amorphous TiO2 with 4.1 OH per nm², carrying the product of O-H* + Mo(NtBu)2(NMe2)2 → O-Mo(NtBu)2(NMe2)* + HNMe2, H2 adsorbed, 1.46 nm² cell; r2SCAN+rVV10 (remark: one patch of a glass that a learned potential made; the precursor's own reaction is doubtful); shortest distance from the molecule's H to the surface's Mo 2.47 angstrom; net Bader charge on the adsorbed molecule 0.01 e
amorphous HfO₂ slab with a surface OH density of 6.7 nm⁻² after a single ligand exchange between Mo(NMe2)4 and O-H* giving O-Mo(NMe2)3* and Me2NH, H2 adsorbed, A = 1.19 nm² per cell; r2SCAN+rVV10 (remark: one patch of a glass that a learned potential made; the precursor's own reaction is doubtful); shortest distance from the molecule's H to the surface's Mo 3.14 angstrom; net Bader charge on the adsorbed molecule -0.01 e
amorphous MoO3 with 4.1 OH per nm² (a model of molybdenum's native oxide), carrying the product of O-H* + Mo(NMe2)4 → O-Mo(NMe2)3* + HNMe2, H2 adsorbed, A = 1.46 nm² per cell; r2SCAN+rVV10 (remark: includes a rearrangement of the surface; its electronic state is in doubt; one patch of a glass that a learned potential made; the precursor's own reaction is doubtful); shortest distance from the molecule's H to the surface's Mo 2.20 angstrom; net Bader charge on the adsorbed molecule 0.03 e